Relaxed structures from a DFT study of interstitial H near the interface of orthorhombic HfO2(100) on amorphous SiO2

They can include metastable forms and reference structures, such as a clean host or a free molecule. Learned potentials proposed many of the starting structures, and made any amorphous part.

A periodic cell (HHf100O348Si74, charge -1), relaxed in HSE06:
523
Lattice="11.312 11.2991 0 -11.2096 11.2991 0 0 0 25.829" pbc="T T T"
O -1.618 7.97 0.008
O -0.099 10.22 0.033
O -1.56 19.275 0.022
O -0.037 21.515 0.043
O -4.497 12.382 0.147
O 2.873 6.008 0.166
O -6.317 7.64 0.222
O 4.937 7.638 0.219
O 6.763 12.373 0.152
O 2.931 17.311 0.155
O 0.339 6.766 0.322
O -4.02 8.85 0.266
O 7.238 8.844 0.262
O -1.936 13.215 0.296
O 9.323 13.205 0.29
O 0.401 18.071 0.328
O -8.809 10.922 0.388
O 2.441 10.916 0.384
O 4.923 15.449 0.422
O -6.338 15.453 0.418
Hf -8.814 13.137 0.947
Hf -2.189 4.115 0.955
Hf 1.088 4.96 0.965
Hf 2.444 13.133 0.955
Hf -2.13 15.421 0.959
Hf 1.148 16.267 0.977
Hf -7.711 9.298 1.097
Hf 3.544 9.293 1.09
Hf -0.012 8.573 1.19
Hf 0.042 19.872 1.206
Hf 4.618 5.874 1.299
Hf -4.457 10.69 1.26
Hf 6.805 10.681 1.265
Hf 4.668 17.172 1.297
Hf -3.07 7.379 1.403
Hf -0.791 11.911 1.435
Hf 10.471 11.909 1.436
Hf -5.333 14.098 1.355
Hf 5.926 14.092 1.357
Hf -3.016 18.682 1.408
O -2.508 10.713 1.748
O -0.399 3.697 1.845
O 8.755 10.71 1.754
O -6.99 12.909 1.783
O 4.268 12.91 1.791
O -4.708 6.189 1.881
O 1.85 8.429 1.891
O -0.341 15.005 1.852
O -4.655 17.494 1.88
O 1.908 19.731 1.897
O 0.941 1.092 2.445
O 2.009 3.394 2.426
O -5.949 10.052 2.398
O 5.304 10.055 2.396
O 0.988 12.392 2.448
O -3.543 14.626 2.419
O 7.714 14.621 2.419
O 2.061 14.684 2.445
O -2.409 5.59 2.572
O -7.11 7.871 2.645
O -1.379 7.905 2.551
O 4.148 7.878 2.639
O -2.356 16.895 2.577
O 3.241 16.858 2.646
O -1.33 19.208 2.565
O 3.201 5.567 2.657
O -0.272 10.193 2.666
O -4.753 12.317 2.716
O 6.51 12.31 2.722
O -0.22 21.493 2.676
O 0.715 6.119 2.938
O 0.764 17.427 2.943
O -3.785 8.641 2.982
O 7.473 8.654 2.982
O -8.243 10.682 3.016
O 3.011 10.688 3.021
O -5.921 15.313 3.022
O 5.336 15.307 3.026
O -1.499 1.622 3.108
O -1.445 12.926 3.108
Hf 0.257 2.838 3.609
Hf -4.23 5.092 3.647
Hf 2.415 7.299 3.613
Hf -6.618 11.812 3.6
Hf 4.643 11.809 3.606
Hf 0.309 14.137 3.621
Hf -4.179 16.402 3.647
Hf 2.466 18.593 3.615
Hf -2.026 9.66 3.707
Hf 9.234 9.663 3.719
Hf 3.417 4.061 4.015
Hf -0.998 6.276 4.012
Hf -5.627 8.553 3.964
Hf 5.629 8.561 3.964
Hf -9.999 10.834 3.978
Hf 1.253 10.841 3.977
Hf -3.294 13.11 4.015
Hf 7.964 13.106 4.022
Hf 3.469 15.353 4.019
Hf -0.95 17.582 4.025
O -0.963 4.223 4.513
O -5.458 6.497 4.478
O 5.804 6.508 4.476
O 1.246 8.758 4.495
O -3.198 11.059 4.518
O 8.064 11.058 4.543
O -7.723 13.267 4.454
O 3.547 13.263 4.479
O -0.905 15.528 4.521
O 1.3 20.051 4.501
O 0.51 1.283 5.007
O -1.735 8.075 5.04
O -6.216 10.316 5.01
O 5.04 10.316 5.011
O 0.559 12.586 5.018
O -3.941 14.86 5.046
O 7.322 14.852 5.049
O 2.737 5.806 5.107
O 2.791 17.099 5.101
O -1.685 19.38 5.056
O 1.668 3.537 5.202
O -2.827 5.804 5.198
O -7.335 8.046 5.241
O 3.917 8.049 5.224
O -0.594 10.342 5.236
O 1.728 14.828 5.222
O -2.774 17.109 5.202
O -0.534 21.638 5.249
O -5.057 12.597 5.298
O 6.197 12.591 5.303
O 0.169 6.515 5.712
O -4.339 8.794 5.672
O 6.911 8.797 5.682
O -8.799 11.046 5.706
O 2.444 11.053 5.714
O -2.086 13.326 5.743
O 9.18 13.324 5.744
O 4.701 15.54 5.723
O -6.558 15.552 5.711
O 0.229 17.817 5.72
Hf 0.061 8.6 6.249
Hf -2.197 4.07 6.283
Hf 4.55 6.333 6.273
Hf -4.44 10.855 6.264
Hf 6.809 10.858 6.285
Hf -8.919 13.093 6.26
Hf 2.367 13.086 6.291
Hf -2.15 15.375 6.285
Hf 4.602 17.612 6.27
Hf 0.121 19.898 6.259
Hf 1.353 5.118 6.645
Hf -3.181 7.398 6.584
Hf -7.628 9.636 6.604
Hf 3.597 9.628 6.596
Hf -0.893 11.932 6.596
Hf 10.367 11.931 6.601
Hf 1.404 16.408 6.65
Hf -3.142 18.707 6.604
Hf 5.868 14.146 6.681
Hf -5.381 14.173 6.651
O -0.363 3.968 7.149
O -4.865 6.21 7.104
O 1.9 8.49 7.107
O -4.811 17.491 7.093
O 1.958 19.826 7.131
O -2.628 10.79 7.151
O 8.632 10.792 7.174
O -7.103 13.038 7.176
O 4.166 13.018 7.243
O -0.321 15.263 7.158
O 0.827 1.128 7.563
O -1.404 7.932 7.621
O -5.869 10.2 7.631
O 5.319 10.205 7.615
O 0.874 12.438 7.58
O -1.345 19.229 7.636
O 3.141 5.639 7.67
O -3.606 14.724 7.695
O 7.652 14.736 7.701
O 3.185 16.942 7.663
O -2.515 5.668 7.814
O -7.001 7.941 7.839
O 4.268 7.942 7.825
O -0.276 10.177 7.783
O -2.468 16.967 7.823
O -0.223 21.473 7.802
O 1.982 3.374 7.895
O -4.721 12.457 7.934
O 6.575 12.452 7.926
O 2.029 14.677 7.916
O 0.762 6.225 8.332
O -3.768 8.524 8.319
O 7.493 8.525 8.329
O 0.812 17.531 8.337
O -1.516 1.784 8.382
O 3.038 10.742 8.372
O -8.19 10.774 8.355
O -1.48 13.043 8.4
O -5.973 15.245 8.407
O 5.289 15.256 8.418
Hf 0.186 2.876 8.916
Hf -4.338 5.199 8.889
Hf 2.503 7.395 8.854
Hf -2.077 9.698 8.856
Hf 9.191 9.699 8.862
Hf -6.492 11.934 8.93
Hf 0.226 14.174 8.924
Hf -4.299 16.51 8.896
Hf 2.549 18.68 8.859
Hf 4.836 11.819 9.016
Hf -10.042 10.764 9.135
Hf 1.197 10.79 9.132
Hf -1.086 6.404 9.169
Hf -1.045 17.698 9.173
Hf 3.41 4.01 9.324
Hf -5.582 8.667 9.275
Hf 5.653 8.769 9.318
Hf -3.316 13.214 9.32
Hf 7.969 13.227 9.324
Hf 3.473 15.268 9.348
H 6.488 10.597 9.45
O 1.184 8.724 9.605
O 1.266 20.006 9.648
O -5.584 6.576 9.673
O 5.711 6.605 9.672
O -0.983 4.335 9.812
O -0.928 15.63 9.815
O -3.052 11.212 9.916
O 8.461 11.3 9.994
O -7.695 13.245 9.963
O 3.575 13.215 9.991
O 0.644 1.215 10.054
O 0.641 12.537 10.088
O 2.72 5.792 10.221
O -1.7 8.139 10.208
O -6.121 10.43 10.224
O 2.781 17.091 10.229
O -1.669 19.44 10.229
O -0.624 10.343 10.318
O -0.495 21.613 10.347
O -2.88 5.954 10.373
O -3.937 15 10.382
O 7.321 15 10.384
O -2.82 17.241 10.38
O 3.847 8.115 10.455
O -7.393 8.159 10.514
O 1.594 3.522 10.588
O 4.682 10.417 10.569
O 6.216 12.726 10.55
O -5.058 12.753 10.585
O 1.653 14.816 10.608
O -4.288 8.919 10.941
O 0.014 6.555 10.992
O 6.9 8.887 10.992
O -6.571 15.582 11.016
O 4.689 15.582 11.04
O 0.057 17.837 10.997
O -8.997 10.806 11.09
O 2.075 10.803 11.124
O -2.105 13.495 11.118
O -2.159 2.227 11.153
Hf 4.454 6.378 11.392
Hf 0.173 8.654 11.413
Hf 4.5 17.674 11.412
Hf 0.172 19.928 11.424
Hf -2.25 4.267 11.472
Hf -9.06 12.839 11.475
Hf 2.205 12.819 11.489
Hf -2.202 15.548 11.468
Hf -4.55 10.928 11.63
Hf 6.657 10.89 11.568
Hf -1.246 11.713 11.647
Hf 9.926 11.683 11.635
Hf 1.236 5.256 11.816
Hf -3.039 7.543 11.815
Hf 1.284 16.542 11.822
Hf -3.016 18.813 11.832
O -4.894 6.346 12.133
Hf -5.319 14.341 12.07
Hf 5.946 14.331 12.079
O -4.841 17.584 12.14
O 1.869 8.235 12.229
Hf 3.406 9.544 12.182
Hf -7.922 9.469 12.284
O 1.864 19.517 12.293
O -0.444 3.993 12.491
O -2.823 11.056 12.543
O -0.394 15.274 12.495
O 0.27 1.477 12.553
O 8.369 11.016 12.552
O 0.326 12.78 12.606
O 3.019 5.774 12.784
O 3.057 17.092 12.799
O -1.368 8.16 12.852
O -0.301 10.3 12.903
O 3.52 12.214 12.902
O -7.755 12.293 12.923
O -1.344 19.439 12.868
O -0.289 21.589 12.908
O -2.5 5.794 12.963
O -6.097 10.355 13.044
O -2.447 17.069 12.96
O -6.655 7.718 13.136
O 4.622 7.699 13.096
O 5.236 10.316 13.121
O -5.136 12.56 13.085
O 6.106 12.56 13.055
O 1.889 3.268 13.22
O 1.948 14.56 13.246
O -3.745 15.066 13.195
O 7.495 15.098 13.2
Si 0.278 2.856 13.364
Si 0.334 14.168 13.401
Si -5.169 7.215 13.538
Si 6.078 7.161 13.543
O -3.979 8.252 13.518
O -6.68 14.701 13.547
O 7.288 8.176 13.551
O 4.578 14.69 13.551
O 0.817 5.859 13.73
Si -6.435 11.812 13.735
Si 4.848 11.774 13.747
O 0.856 17.121 13.748
Si -0.922 9.254 13.984
Si -0.916 20.552 13.992
Si -3.467 5.147 14.114
O 2.765 9.869 14.101
Si -3.414 16.417 14.112
O -8.541 9.845 14.163
Si 3.153 3.503 14.337
Si 2.299 6.121 14.265
Si 2.33 17.409 14.287
Si 3.214 14.799 14.356
O -4.798 6 14.59
O -4.764 17.239 14.594
O -0.259 2.669 14.827
O 0.362 8.717 14.784
O 0.36 20.016 14.811
O -0.209 13.984 14.863
O 2.886 4.878 15.13
O 2.588 7.435 15.127
Si 1.947 8.93 15.091
O -2.043 9.586 15.105
O 9.166 9.588 15.103
O 2.95 16.178 15.143
O 2.584 18.721 15.167
Si 1.934 20.209 15.154
O -6.46 11.979 15.364
O 4.828 11.992 15.371
O -8.375 13.643 15.429
O -2.59 4.979 15.458
O 2.907 13.645 15.453
O -2.525 16.271 15.451
O -10.835 11.59 15.952
O 0.439 11.601 15.969
Si -0.229 1.764 16.159
Si -0.191 13.06 16.185
Si -7.135 13.127 16.319
Si 4.157 13.132 16.332
O -1.752 7.338 16.42
O -1.727 18.644 16.423
O -6.2 14.458 16.491
O 5.094 14.464 16.508
Si -2.024 8.929 16.597
O 1.874 9.528 16.623
O -1.744 12.856 16.584
O 9.532 12.875 16.568
Si -2.032 20.23 16.595
Si -1.87 5.757 16.691
Si -1.833 17.06 16.692
O 1.851 20.811 16.681
O -0.477 5 17.019
O -0.44 16.31 17.045
Si 0.637 10.441 17.105
Si 0.614 21.753 17.121
O 0.56 2.627 17.275
O 0.581 13.918 17.315
O -3.763 14.385 17.25
O 7.526 14.376 17.293
O -3.441 9.149 17.41
O 7.755 9.137 17.399
O -0.767 9.634 17.361
O -0.796 20.959 17.369
Si -5.219 14.892 17.695
Si 6.071 14.894 17.718
O -7.557 12.693 17.831
O 3.737 12.698 17.844
Si -2.579 13.474 17.815
Si 8.724 13.466 17.826
Si -0.203 3.801 18.084
O -2.641 5.562 18.084
Si -0.188 15.102 18.106
O -5.161 16.462 18.109
O 6.134 16.468 18.12
O -2.626 16.867 18.07
O 0.992 11.233 18.478
O -10.391 11.296 18.476
O -1.549 3.087 18.672
O 8.107 12.242 18.661
O -3.241 12.279 18.662
O -1.55 14.399 18.667
Si -4.167 8.909 18.867
Si 7.044 8.903 18.863
Si -3.933 5.807 18.979
O -5.688 14.063 18.997
O 5.596 14.071 19.021
Si -3.918 17.103 18.966
O -5.784 9.047 19.148
O 5.432 9.052 19.157
O 0.675 4.317 19.309
O -3.938 7.377 19.274
O 7.269 7.371 19.267
Si -6.986 13.156 19.294
Si 4.299 13.159 19.309
O 0.686 15.598 19.342
O 1.249 6.892 19.67
O 1.318 18.163 19.661
O -3.462 9.945 19.89
O 7.767 9.927 19.883
Si 0.344 10.928 19.923
O -1.199 11.294 19.908
Si -2.779 11.402 19.931
Si 0.383 22.209 19.947
Si 8.471 11.37 19.963
O 0.614 20.632 20.025
O 0.503 9.351 20.105
O 10.043 11.213 20.091
O -6.522 11.85 20.096
O 4.765 11.855 20.113
Si 1.159 5.423 20.345
O -7.941 13.964 20.343
O -3.812 5.062 20.4
O -8.171 8.68 20.363
O 3.053 8.716 20.383
O 3.34 13.963 20.357
O -3.777 16.356 20.383
Si 1.194 16.709 20.361
Si 1.604 19.498 20.533
Si 1.522 8.218 20.561
Si -6.567 8.771 20.564
Si 4.659 8.781 20.579
O 2.636 5.102 20.88
O 2.663 16.38 20.907
O -10.195 11.72 21.116
O 1.008 11.764 21.119
O 8.003 12.189 21.247
O -6.14 15.626 21.2
O 5.116 15.663 21.198
O -6.055 7.434 21.323
O 5.164 7.435 21.326
O -3.165 12.193 21.261
Si 3.55 3.897 21.395
Si 3.608 15.196 21.41
O 0.192 5.492 21.647
O -6.212 9.915 21.657
O 5.033 9.916 21.675
Si -6.524 11.485 21.675
Si 4.721 11.487 21.692
Si -4.639 15.912 21.668
Si 6.62 15.921 21.676
O 0.224 16.812 21.656
O 1.069 7.908 22.087
O 1.121 19.225 22.059
O -3.973 14.564 22.232
O 7.258 14.562 22.243
O 3.29 11.752 22.327
O -7.934 11.757 22.354
Si -3.949 12.97 22.4
Si 7.269 12.968 22.414
Si -9.51 11.952 22.544
Si 1.721 11.973 22.537
O -5.439 12.361 22.486
O 5.778 12.367 22.535
O -4.766 5.773 22.815
Si 0.453 6.59 22.817
O -4.725 17.07 22.799
Si 0.504 17.918 22.813
Si -5.796 7.025 22.87
Si 5.45 7.018 22.868
O 3.333 3.665 22.988
O 3.41 14.956 23.005
O 1.375 2.123 23.137
O 1.424 13.443 23.142
O 4.079 6.68 23.633
O 1.231 10.89 23.647
O 4.136 17.997 23.624
O -0.908 6.739 23.663
O -5.092 8.224 23.727
O 6.159 8.215 23.723
O -10.007 10.872 23.654
O -0.849 18.067 23.672
O 1.614 6.195 23.849
O -3.123 12.713 23.769
O 8.125 12.706 23.765
O 1.671 17.522 23.837
Si 2.492 2.845 24.11
Si 2.55 14.145 24.121
Si 2.879 18.257 24.646
Si 2.82 6.945 24.65
O -7.906 13.042 24.941
O 3.349 13.031 24.947
O 2.653 8.471 25.146
Si -5.393 8.678 25.23
Si 5.864 8.673 25.227
Si -10.11 11.06 25.239
Si 1.142 11.066 25.234
O 2.714 19.78 25.15
Si -1.117 6.425 25.256
Si -3.305 13.229 25.261
Si 7.952 13.218 25.261
Si -1.056 17.733 25.262
O 1.861 3.572 25.474
O -0.628 4.784 25.515
O 1.924 14.873 25.488
O -0.567 16.091 25.518
O -6.062 10.1 25.618
O 5.195 10.095 25.616
O -3.794 14.725 25.618
O 7.463 14.714 25.617
O 0.584 1.224 25.753
O -2.663 5.884 25.804
O 0.631 12.529 25.756
O -2.603 17.189 25.807
